| Compound | Case | Functional | Remark | Mean bond length between neighboring carbon atoms [Å] | Average C-N distance [Å] | Average C-Ti distance [Å] | Average N-Ti distance [Å] | Mean bond length between neighboring titanium atoms [Å] |
|---|---|---|---|---|---|---|---|---|
| glassy Ti42C17N41 | without spin, neighbours within 0.45 Å of the summed covalent radii | r2SCAN | a learned potential made the glass | 1.42 | 1.35 | 2.27 | 2.09 | 3.11 |